- Au2SnBi (Pmma, #51): r2SCAN E − E(Pmmn ordering) 24.70 meV atom⁻¹
- ordered MgS0.5Se0.5 (P4/mmm, #123): rSCAN (remark: doubtful: it includes the strain energy of another functional's geometry) E − E(Pmmn ordering) 10.68 meV atom⁻¹